With DD-PBE0 on HSE06 geometries, we obtain for the Ga_As–H_i center in GaAs (gallium(III) arsenide) (charge 0, spin 1/2, about Cs symmetry, nucleus: As with 4 Ga at 2.43 to 2.46 Å, 3.87 Å from the atom with the most spin) (remark: the isotropic part lacks core polarization) an isotropic hyperfine coupling to arsenic-75 of 33.0 MHz and a ⁷⁵As dipolar hyperfine coupling A_dip (A∥ = A_iso + 2A_dip) of 22.3 MHz.